Within r²SCAN, Hf5Ga3/4H-SiC(000-1) is found to have an interface energy of 1.35 J/m².